Calculated properties

crystal & space group & system & method & result \\
\hline
CrMnSi$_{4}$ & P4/mmm, #123 & - & r2SCAN+DMFT at 600 K with a fixed double counting & resistivity's change with a tenth of the assumed scattering rate 72 % \\
ErCoSi & Pnma, #62 & - & r2SCAN+DMFT at 600 K with a fixed double counting & resistivity's change with a tenth of the assumed scattering rate 85 % \\
Co5In11 & P2/m & double counting: fixed, bands: r2scan, kelvin: 600 & r2SCAN+DMFT at 600 K with a fixed double counting & resistivity's change with a tenth of the assumed scattering rate 49 % \\
VPd$_{2}$ & Immm, #71 & double counting: fixed, bands: r2scan, kelvin: 600 & r2SCAN+DMFT at 600 K with a fixed double counting & resistivity's change with a tenth of the assumed scattering rate 77 % \\
KBa$_{3}$Mn$_{6}$Ga$_{2}$As$_{8}$ & P$\bar{3}$m1, #164 & j: 1.1, double counting: fixed, bands: r2scan, kelvin: 600 & r2SCAN+DMFT at 600 K with J = 1.1 eV and a fixed double counting & resistivity's change with a tenth of the assumed scattering rate 32 %; paramagnet's electronic thermal conductivity at 600 K by DMFT 3.2 W/(m K) \\
MnCu$_{7}$ & I4/mmm, #139 & - & r2SCAN+DMFT at 600 K with a fixed double counting & resistivity's change with a tenth of the assumed scattering rate 36 %; paramagnet's power factor at 600 K by DMFT 13.1 μW/(cm K²); paramagnet's electronic thermal conductivity at 600 K by DMFT 25.1 W/(m K) \\
full-Heusler Ru$_{2}$MnGe & - & j: 0.3, double counting: fixed, bands: r2scan, kelvin: 600 & r2SCAN+DMFT at 600 K with J = 0.3 eV and a fixed double counting & resistivity's change with a tenth of the assumed scattering rate 29 %; paramagnet's electronic thermal conductivity at 600 K by DMFT 10.0 W/(m K) \\
BaRu4O8 & I4/m & double counting: following, bands: r2scan, kelvin: 600 & r2SCAN+DMFT at 600 K & resistivity's change with a tenth of the assumed scattering rate 59 % \\